At the AM05 level, a neutral Te vacancy (site 4 of 6) in MgCd2Zn3Te6 (space group Pmm2) (24-atom cell, from the pure elements) (remark: doubtful: it includes the strain energy of another functional's geometry) shows an E_form of 3.29 eV.
At the r²SCAN level, a neutral Ir-on-Ni antisite (4-fold site) in Y2IrNi3As4 (space group P-4m2) (30-atom cell, from the pure elements) shows an E_form of -0.33 eV.
According to TM, the neutral Hᵢ defect in Sc-Ru-Bi compound Sc₆RuBi₂ (space group P-62m) (pure-element reservoirs, 27-atom supercell) (remark: doubtful: it includes the strain energy of another functional's geometry) has an E_form of -0.84 eV.
According to r²SCAN, the neutral V_Al defect (site 2 of 2) in gallium aluminum nitride GaAl₂N₃ (space group P31m) (pure-element reservoirs, 36-atom supercell) has an E_form of 9.47 eV.
According to MACE-MPA-0 (machine-learned potential), the neutral V_Y defect (site 2 of 3) in Y₅CS₅ (space group P-1) (pure-element reservoirs, 33-atom supercell) has an E_form of 3.87 eV.
According to BEEF-vdW, the neutral Al_Ni defect in Ca-Ni-Al compound CaNi₃Al₂ (space group P6/mmm) (pure-element reservoirs, 36-atom supercell) (remark: doubtful: it includes the strain energy of another functional's geometry) has an E_form of 0.88 eV.
According to LDA, the neutral V_Co defect in cobalt zinc antimonide CoZnSb (space group F-43m) (pure-element reservoirs, 24-atom supercell) (remark: doubtful: it includes the strain energy of another functional's geometry) has an E_form of 0.27 eV.
According to PET-OMat-S (machine-learned potential), the neutral V_Ba defect (6-fold site) in Ba₄N₂HBr (space group R-3m) (pure-element reservoirs, 32-atom supercell) has an E_form of 3.29 eV.